DFT results

optB88-vdW predicts that SrSiN2 in P4/nmm has a lowest zone-center optical phonon frequency (negative if imaginary) of 77.63 cm⁻¹.

DFT-LDA gives lead dibromide in P63mc a lowest zone-center optical phonon frequency (negative if imaginary) of 20.69 cm⁻¹.

DFT (PBE) gives ordered Cd0.25Zn0.75S in Cm (under an applied pressure of 12 GPa) a lowest zone-center optical phonon frequency (negative if imaginary) of 24.28 cm⁻¹, a mean clamped-ion dielectric constant of 5.931 and a long-wavelength index of refraction (isotropic average) of 2.436.

MACE-MPA-0 (machine-learned potential) gives ordered Hf0.5Ti0.5SnO4 in I-42m a lowest zone-center optical phonon frequency (negative if imaginary) of -105.1 cm⁻¹.